Formula	Method	Remark	Reaction enthalpy at 298 K [eV]
reaction 1/3 [CuCl]3(g) + 1/4 (CH3)2NNH2(g) → Cu(s) + 1/4 CH2NH(g) + 1/4 HCN(g) + HCl(g)	ωB97M-V with measured sublimation enthalpies	this method missed its lab check	0.36